Relaxed structures from a DFT study of interstitial Pd at the perfect screw dislocation in Ge (Fd-3m)

They can include metastable forms and reference structures, such as a clean host or a free molecule. Learned potentials proposed many of the starting structures, and made any amorphous part.

The defect in the dipole's cell (Ge576Pd), relaxed in r2SCAN:
577
Lattice="21.2816 -19.7002 2.0054 20.7081 19.7002 -2.014 0 0 16.0607" pbc="T T T"
Ge 30.178 10.223 -0.925
Ge 13.864 6.902 -0.663
Ge 27.833 7.027 -0.709
Ge 13.868 9.36 -0.735
Ge 27.832 9.479 -0.725
Ge 16.187 10.198 -0.592
Ge 16.188 12.656 -0.575
Ge 25.479 13.598 -0.59
Ge 18.547 6.134 -0.483
Ge 25.52 6.191 -0.513
Ge 20.859 6.982 -0.459
Ge 20.85 9.441 -0.517
Ge 23.165 10.29 -0.545
Ge 23.16 12.751 -0.512
Ge 18.503 13.497 -0.491
Ge 25.552 3.734 -0.356
Ge 18.484 15.953 -0.377
Ge 23.238 2.888 -0.28
Ge 18.577 3.676 -0.331
Ge 20.787 16.818 -0.338
Ge 20.735 19.273 -0.099
Ge 16.447 0.374 -0.028
Ge 14.19 -0.482 0.052
Ge 5.845 0.477 0.07
Ge 36.324 3.624 0.217
Ge 30.105 0.558 0.342
Ge 25.755 -3.664 0.41
Ge 14.114 -2.946 0.378
Ge 34.161 2.556 0.387
Ge 5.722 2.924 0.351
Ge 28.074 -2.819 0.55
Ge 8.053 3.671 0.615
Ge 11.833 -3.881 0.676
Ge 8.047 6.15 0.721
Ge 11.822 -6.302 0.763
Ge 30.457 -6.978 0.858
Ge 31.356 6.898 1.049
Ge 10.357 9.42 1.001
Ge 31.364 9.388 1.041
Ge 9.473 -7.004 1.126
Ge 10.36 6.952 1.084
Ge 32.771 -6.183 1.203
Ge 12.694 10.191 1.226
Ge 32.777 -3.709 1.291
Ge 28.977 6.286 1.305
Ge 26.666 10.295 1.323
Ge 7.061 -2.764 1.443
Ge 12.752 2.795 1.402
Ge 29.017 3.872 1.429
Ge 15.048 6.104 1.396
Ge 17.36 9.396 1.436
Ge 24.341 9.473 1.445
Ge 26.668 12.764 1.364
Ge 15.016 13.461 1.428
Ge 35.158 -3.101 1.476
Ge 17.367 6.937 1.496
Ge 24.347 7.013 1.494
Ge 19.675 10.24 1.488
Ge 19.667 12.698 1.517
Ge 21.979 13.546 1.517
Ge 4.748 -3.635 1.56
Ge 15.068 3.642 1.553
Ge 22.034 6.164 1.556
Ge 21.952 16.003 1.643
Ge 35.097 -0.707 1.697
Ge 10.758 -0.569 1.671
Ge 19.752 2.85 1.71
Ge 26.725 2.914 1.661
Ge 22.053 3.704 1.698
Ge 37.353 0.328 1.881
Ge 26.645 0.448 1.941
Ge 17.539 -0.462 2.041
Ge 24.382 -0.401 2.012
Ge 2.305 0.438 1.96
Ge 12.973 0.367 1.965
Ge 19.84 0.396 1.991
Ge 6.978 -0.331 2.103
Ge 20.116 -16.85 2.186
Ge 22.4 -15.985 2.243
Ge 37.428 2.791 2.205
Ge 22.24 -3.703 2.306
Ge 17.593 -2.919 2.281
Ge 22.331 -13.529 2.412
Ge 19.956 -7.005 2.438
Ge 22.27 -6.16 2.447
Ge 15.285 -3.765 2.387
Ge 24.546 -2.848 2.352
Ge 4.556 3.743 2.367
Ge 17.666 -12.771 2.469
Ge 24.642 -12.685 2.494
Ge 17.651 -10.31 2.53
Ge 24.636 -10.225 2.535
Ge 19.968 -9.464 2.479
Ge 15.297 -6.224 2.529
Ge 15.351 -13.63 2.566
Ge 26.953 -6.924 2.615
Ge 10.625 -2.892 2.619
Ge 26.951 -9.382 2.676
Ge 29.3 -3.655 2.679
Ge 12.975 -9.507 2.756
Ge 12.981 -7.054 2.757
Ge 29.288 -6.128 2.802
Ge 9.206 3.008 2.751
Ge 33.953 2.538 2.894
Ge 9.108 0.6 3.039
Ge 30.084 0.625 2.984
Ge 32.487 6.175 3.107
Ge 30.153 10.297 3.065
Ge 33.978 -7.056 3.215
Ge 8.29 -6.116 3.182
Ge 11.549 6.113 3.164
Ge 8.312 -3.644 3.286
Ge 31.61 -2.895 3.315
Ge 11.555 3.642 3.311
Ge 13.862 9.396 3.288
Ge 27.828 9.496 3.318
Ge 13.872 6.931 3.36
Ge 27.818 7.037 3.363
Ge 16.189 10.204 3.427
Ge 16.183 12.662 3.446
Ge 25.481 13.582 3.408
Ge 36.291 -3.784 3.546
Ge 29.991 3.009 3.493
Ge 18.544 6.123 3.529
Ge 25.502 6.202 3.506
Ge 20.857 6.972 3.549
Ge 20.851 9.431 3.494
Ge 23.167 10.277 3.465
Ge 23.164 12.737 3.497
Ge 18.496 13.51 3.529
Ge 38.598 -2.931 3.649
Ge 3.546 -2.835 3.624
Ge 16.262 2.813 3.62
Ge 25.508 3.743 3.635
Ge 18.475 15.97 3.647
Ge 34 0.219 3.682
Ge 23.212 2.886 3.728
Ge 18.572 3.664 3.678
Ge 20.781 16.821 3.684
Ge 38.56 -0.474 3.858
Ge 27.965 -0.344 3.902
Ge 40.855 0.393 3.943
Ge 32.21 3.862 3.913
Ge 20.703 19.275 3.947
Ge 3.387 -0.391 3.962
Ge 21.003 -0.43 4.029
Ge 16.31 0.366 3.993
Ge 23.285 0.432 4.006
Ge 13.991 -0.494 4.1
Ge 5.643 0.463 4.053
Ge 36.023 3.585 4.123
Ge 23.537 -16.809 4.244
Ge 18.985 -16.038 4.233
Ge 31.772 -0.572 4.247
Ge 18.762 -3.741 4.305
Ge 21.068 -2.886 4.281
Ge 18.85 -13.582 4.442
Ge 21.159 -12.723 4.434
Ge 18.785 -6.201 4.439
Ge 25.744 -3.644 4.426
Ge 14.113 -2.942 4.391
Ge 5.721 2.925 4.372
Ge 25.812 -13.501 4.506
Ge 21.145 -10.263 4.486
Ge 23.462 -9.419 4.528
Ge 16.469 -7.043 4.522
Ge 23.453 -6.957 4.48
Ge 28.061 -2.782 4.544
Ge 16.466 -9.505 4.555
Ge 25.772 -6.111 4.577
Ge 11.779 -3.687 4.649
Ge 14.13 -12.813 4.653
Ge 28.132 -12.685 4.684
Ge 14.144 -10.348 4.708
Ge 28.13 -10.228 4.701
Ge 7.999 3.862 4.673
Ge 11.775 -6.165 4.762
Ge 8.004 6.281 4.753
Ge 30.462 -6.979 4.88
Ge 30.457 -9.442 4.955
Ge 10.364 9.433 5.016
Ge 9.453 -6.943 5.131
Ge 10.358 6.971 5.092
Ge 31.275 7.136 5.06
Ge 31.301 9.557 5.061
Ge 32.817 -6.286 5.204
Ge 32.818 -3.862 5.267
Ge 28.993 6.193 5.344
Ge 12.692 10.217 5.268
Ge 26.646 10.329 5.341
Ge 7.076 -2.811 5.42
Ge 12.769 2.757 5.449
Ge 15.05 6.087 5.408
Ge 17.365 9.387 5.446
Ge 26.651 12.782 5.386
Ge 15.005 13.507 5.426
Ge 35.086 -2.893 5.514
Pd 33.855 2.842 5.452
Ge 28.828 3.71 5.522
Ge 17.371 6.927 5.511
Ge 24.333 7.014 5.515
Ge 24.336 9.474 5.464
Ge 19.682 10.236 5.499
Ge 19.677 12.696 5.523
Ge 21.992 13.546 5.527
Ge 4.758 -3.658 5.557
Ge 15.083 3.619 5.572
Ge 22.023 6.167 5.573
Ge 21.97 16.006 5.65
Ge 9.081 0.551 5.679
Ge 19.747 2.851 5.724
Ge 26.558 2.918 5.706
Ge 22.048 3.71 5.715
Ge 35.168 -0.385 5.75
Ge 37.454 0.369 5.91
Ge 26.812 0.472 5.929
Ge 17.537 -0.462 6.005
Ge 6.864 -0.383 5.965
Ge 24.5 -0.399 6.024
Ge 2.295 0.435 6.03
Ge 19.82 0.396 5.979
Ge 12.859 0.323 6.13
Ge 20.076 -16.853 6.24
Ge 37.177 2.805 6.181
Ge 22.375 -15.997 6.283
Ge 22.241 -3.699 6.326
Ge 17.588 -2.916 6.286
Ge 22.333 -13.537 6.429
Ge 15.284 -3.762 6.404
Ge 24.552 -2.845 6.379
Ge 4.552 3.742 6.383
Ge 17.643 -12.783 6.476
Ge 24.647 -12.691 6.511
Ge 17.64 -10.317 6.54
Ge 19.96 -9.467 6.494
Ge 19.954 -7.007 6.456
Ge 15.299 -6.218 6.534
Ge 22.27 -6.158 6.464
Ge 15.324 -13.657 6.573
Ge 24.635 -10.232 6.55
Ge 26.951 -6.948 6.623
Ge 9.212 2.876 6.616
Ge 12.96 -9.484 6.742
Ge 26.96 -9.415 6.685
Ge 12.976 -7.027 6.719
Ge 29.27 -3.651 6.675
Ge 29.274 -6.124 6.814
Ge 10.629 -3.02 6.784
Ge 32.197 3.917 6.833
Ge 31.73 -0.571 6.887
Ge 32.445 6.315 7.008
Ge 10.729 -0.611 7.062
Ge 30.134 10.327 7.126
Ge 8.271 -6.112 7.215
Ge 31.62 -2.989 7.193
Ge 11.531 6.11 7.169
Ge 33.971 -7.023 7.276
Ge 8.275 -3.646 7.337
Ge 11.52 3.636 7.292
Ge 27.796 7.062 7.337
Ge 13.871 9.364 7.291
Ge 27.812 9.512 7.317
Ge 13.868 6.904 7.365
Ge 16.188 10.207 7.425
Ge 16.186 12.67 7.433
Ge 25.486 13.597 7.44
Ge 36.262 -3.722 7.525
Ge 30.044 2.943 7.518
Ge 18.554 6.128 7.547
Ge 25.492 6.206 7.525
Ge 20.857 9.438 7.513
Ge 23.172 10.286 7.485
Ge 23.168 12.747 7.517
Ge 18.503 13.505 7.531
Ge 3.574 -2.841 7.626
Ge 16.284 2.821 7.648
Ge 20.865 6.978 7.573
Ge 18.483 15.965 7.641
Ge 38.578 -2.906 7.669
Ge 33.851 0.42 7.734
Ge 18.588 3.672 7.701
Ge 25.455 3.75 7.708
Ge 20.79 16.82 7.682
Ge 23.175 2.888 7.766
Ge 38.522 -0.451 7.93
Ge 20.733 19.277 7.916
Ge 3.534 -0.393 7.979
Ge 20.976 -0.429 8.022
Ge 16.453 0.375 8.003
Ge 23.274 0.431 7.979
Ge 40.809 0.403 7.979
Ge 14.196 -0.477 8.082
Ge 27.855 -0.373 8.056
Ge 5.85 0.473 8.097
Ge 18.815 -16.025 8.238
Ge 23.53 -16.808 8.276
Ge 18.754 -3.733 8.317
Ge 21.059 -2.883 8.294
Ge 30.075 0.577 8.324
Ge 36.043 3.634 8.318
Ge 18.833 -13.573 8.45
Ge 21.151 -12.727 8.442
Ge 25.75 -3.663 8.444
Ge 14.118 -2.94 8.408
Ge 33.697 2.843 8.44
Ge 5.733 2.922 8.379
Ge 25.814 -13.5 8.531
Ge 21.138 -10.268 8.497
Ge 23.457 -9.424 8.541
Ge 16.463 -7.036 8.536
Ge 23.449 -6.964 8.495
Ge 18.778 -6.193 8.453
Ge 14.123 -12.786 8.646
Ge 16.466 -9.496 8.565
Ge 25.77 -6.126 8.589
Ge 28.067 -2.808 8.587
Ge 8.062 3.672 8.643
Ge 14.138 -10.313 8.713
Ge 28.127 -10.209 8.746
Ge 11.837 -3.871 8.707
Ge 28.126 -12.663 8.751
Ge 11.82 -6.289 8.796
Ge 8.051 6.151 8.75
Ge 30.461 -6.966 8.889
Ge 30.463 -9.434 8.972
Ge 10.36 9.421 9.029
Ge 10.363 6.954 9.112
Ge 31.3 7.074 9.076
Ge 31.331 9.512 9.08
Ge 9.453 -6.93 9.169
Ge 32.774 -6.155 9.233
Ge 12.696 10.197 9.25
Ge 32.771 -3.672 9.321
Ge 28.96 6.315 9.335
Ge 12.76 2.796 9.431
Ge 15.051 6.105 9.425
Ge 26.661 10.309 9.371
Ge 26.666 12.776 9.406
Ge 15.018 13.474 9.425
Ge 35.101 -2.907 9.544
Ge 7.07 -2.772 9.473
Ge 28.911 3.896 9.469
Ge 17.371 6.936 9.52
Ge 24.342 7.02 9.541
Ge 17.363 9.393 9.451
Ge 24.338 9.48 9.487
Ge 19.678 10.24 9.513
Ge 19.671 12.698 9.537
Ge 21.983 13.545 9.542
Ge 4.755 -3.637 9.587
Ge 15.076 3.643 9.583
Ge 22.031 6.167 9.597
Ge 10.762 -0.567 9.704
Ge 26.657 2.93 9.7
Ge 21.957 16.002 9.664
Ge 34.979 -0.445 9.785
Ge 19.746 2.851 9.759
Ge 22.042 3.707 9.759
Ge 37.308 0.379 9.945
Ge 24.375 -0.4 10.044
Ge 2.305 0.439 9.979
Ge 12.979 0.369 9.995
Ge 19.842 0.397 10.027
Ge 26.631 0.46 9.976
Ge 17.542 -0.459 10.074
Ge 6.985 -0.337 10.129
Ge 20.003 -16.841 10.224
Ge 22.326 -15.986 10.277
Ge 22.235 -3.703 10.337
Ge 17.596 -2.916 10.312
Ge 37.243 2.828 10.279
Ge 22.318 -13.529 10.442
Ge 15.289 -3.759 10.417
Ge 24.54 -2.847 10.384
Ge 4.556 3.742 10.381
Ge 17.65 -12.768 10.487
Ge 24.635 -12.687 10.524
Ge 19.962 -9.465 10.506
Ge 19.953 -7.006 10.467
Ge 22.267 -6.16 10.477
Ge 15.327 -13.605 10.588
Ge 17.643 -10.307 10.553
Ge 24.632 -10.226 10.564
Ge 26.954 -6.922 10.645
Ge 15.301 -6.216 10.558
Ge 26.949 -9.381 10.706
Ge 29.309 -3.649 10.716
Ge 10.627 -2.888 10.655
Ge 32.53 3.651 10.743
Ge 12.978 -9.494 10.787
Ge 12.988 -7.044 10.786
Ge 29.292 -6.124 10.834
Ge 9.213 3.009 10.778
Ge 32.535 6.121 10.932
Ge 30.097 0.605 10.977
Ge 9.111 0.601 11.068
Ge 30.16 10.298 11.143
Ge 33.979 -7.049 11.236
Ge 8.288 -6.1 11.245
Ge 11.55 6.113 11.192
Ge 8.312 -3.633 11.335
Ge 30.188 3.01 11.333
Ge 11.56 3.642 11.339
Ge 13.862 9.397 11.313
Ge 31.624 -2.885 11.36
Ge 13.872 6.931 11.387
Ge 27.828 7.042 11.403
Ge 27.83 9.5 11.362
Ge 16.193 10.196 11.438
Ge 16.192 12.647 11.442
Ge 25.476 13.586 11.447
Ge 36.297 -3.77 11.527
Ge 25.512 6.206 11.549
Ge 20.848 9.435 11.527
Ge 23.163 10.282 11.503
Ge 23.159 12.742 11.532
Ge 18.5 13.505 11.547
Ge 3.551 -2.836 11.649
Ge 18.541 6.128 11.562
Ge 20.855 6.976 11.587
Ge 38.603 -2.92 11.666
Ge 16.259 2.814 11.657
Ge 18.566 3.668 11.72
Ge 25.529 3.748 11.706
Ge 18.486 15.964 11.659
Ge 20.789 16.82 11.703
Ge 23.229 2.891 11.786
Ge 38.571 -0.462 11.878
Ge 27.974 -0.34 11.92
Ge 3.392 -0.391 11.981
Ge 16.311 0.367 12.025
Ge 23.292 0.435 12.045
Ge 33.977 0.373 11.961
Ge 40.868 0.396 11.958
Ge 20.721 19.274 11.962
Ge 13.992 -0.494 12.133
Ge 21.008 -0.426 12.066
Ge 5.649 0.458 12.076
Ge 23.534 -16.807 12.247
Ge 18.858 -16.029 12.286
Ge 18.764 -3.737 12.337
Ge 21.07 -2.882 12.314
Ge 31.765 -0.566 12.316
Ge 14.115 -2.943 12.423
Ge 5.726 2.922 12.387
Ge 36.083 3.639 12.382
Ge 18.831 -13.57 12.469
Ge 25.811 -13.502 12.532
Ge 21.148 -12.723 12.462
Ge 21.139 -10.263 12.515
Ge 23.452 -6.957 12.51
Ge 18.789 -6.195 12.47
Ge 25.745 -3.643 12.455
Ge 16.477 -9.495 12.582
Ge 23.459 -9.419 12.557
Ge 16.474 -7.036 12.552
Ge 25.772 -6.11 12.606
Ge 28.062 -2.779 12.571
Ge 33.767 2.786 12.643
Ge 14.158 -12.793 12.664
Ge 28.131 -12.686 12.712
Ge 14.16 -10.337 12.737
Ge 28.129 -10.229 12.729
Ge 11.781 -3.689 12.683
Ge 8.001 3.86 12.694
Ge 11.779 -6.168 12.798
Ge 8.003 6.279 12.78
Ge 30.466 -6.986 12.909
Ge 30.458 -9.447 12.984
Ge 31.368 6.926 13.041
Ge 10.362 9.425 13.045
Ge 10.356 6.966 13.12
Ge 31.359 9.404 13.065
Ge 9.458 -6.942 13.195
Ge 32.821 -6.298 13.233
Ge 32.837 -3.878 13.297
Ge 29.041 6.152 13.35
Ge 12.691 10.205 13.297
Ge 15.046 6.089 13.439
Ge 26.649 10.325 13.381
Ge 26.649 12.78 13.424
Ge 15.032 13.427 13.445
Ge 35.143 -2.996 13.539
Ge 7.074 -2.811 13.464
Ge 12.762 2.756 13.481
Ge 29.076 3.674 13.493
Ge 17.364 6.934 13.542
Ge 17.358 9.396 13.475
Ge 24.335 9.475 13.5
Ge 19.676 10.239 13.529
Ge 4.753 -3.654 13.592
Ge 15.074 3.621 13.604
Ge 22.027 6.17 13.608
Ge 24.339 7.015 13.553
Ge 19.671 12.699 13.553
Ge 21.985 13.551 13.559
Ge 9.078 0.55 13.71
Ge 26.734 2.919 13.707
Ge 21.963 16.011 13.682
Ge 35.262 -0.552 13.795
Ge 19.75 2.854 13.763
Ge 22.055 3.711 13.76
Ge 37.499 0.353 13.944
Ge 17.537 -0.462 14.038
Ge 6.86 -0.382 14
Ge 2.309 0.435 14.05
Ge 19.82 0.398 14.012
Ge 26.848 0.468 13.959
Ge 24.524 -0.391 14.056
Ge 20.101 -16.847 14.22
Ge 12.855 0.321 14.16
Ge 37.417 2.81 14.221
Ge 22.393 -15.991 14.279
Ge 17.587 -2.917 14.318
Ge 15.283 -3.768 14.437
Ge 22.249 -3.692 14.356
Ge 24.561 -2.839 14.408
Ge 4.565 3.741 14.396
Ge 22.334 -13.533 14.453
Ge 17.66 -12.761 14.511
Ge 24.647 -12.689 14.538
Ge 19.969 -9.457 14.526
Ge 19.96 -6.998 14.487
Ge 22.277 -6.152 14.495
Ge 15.342 -13.603 14.625
Ge 17.651 -10.301 14.574
Ge 24.635 -10.231 14.578
Ge 15.3 -6.226 14.566
Ge 9.204 2.875 14.646
Ge 26.961 -9.416 14.714
Ge 26.953 -6.949 14.652
Ge 29.281 -3.658 14.699
Ge 12.977 -9.505 14.773
Ge 12.977 -7.044 14.752
Ge 29.277 -6.13 14.84
Ge 10.626 -3.024 14.815
Ge 32.578 3.592 14.921
Ge 31.759 -0.594 14.967
Ge 32.549 6.077 14.999
Ge 10.726 -0.614 15.091
Ge 31.639 -3.012 15.224
Ge 11.527 6.108 15.201
Ge 33.975 -7.04 15.305
Ge 8.273 -6.121 15.267
Ge 11.511 3.634 15.323
Ge 8.274 -3.65 15.382
Ge 36.321 -3.838 15.528
Ge 30.239 2.892 15.546
Ge 38.605 -2.938 15.692
Ge 3.567 -2.838 15.66
Ge 16.275 2.82 15.678
Ge 34.001 0.188 15.752
Ge 38.577 -0.486 15.946
Ge 3.529 -0.39 16.012
Ge 23.286 0.43 16.006
Ge 40.85 0.392 16.002
Ge 20.984 -0.426 16.051
Ge 27.883 -0.385 16.088
Ge 23.55 -16.807 16.279
Ge 18.976 -16.018 16.261
Ge 18.757 -3.732 16.348
Ge 21.064 -2.881 16.324
Ge 18.854 -13.566 16.482
Ge 21.165 -12.718 16.474
Ge 21.148 -10.261 16.529
Ge 23.454 -6.961 16.525
Ge 18.781 -6.192 16.485
Ge 25.815 -13.502 16.557
Ge 16.474 -9.498 16.603
Ge 23.464 -9.419 16.571
Ge 16.466 -7.038 16.57
Ge 25.774 -6.126 16.618
Ge 14.155 -12.786 16.692
Ge 28.125 -12.666 16.78
Ge 14.147 -10.316 16.756
Ge 28.125 -10.214 16.776
Ge 30.46 -9.443 17.001
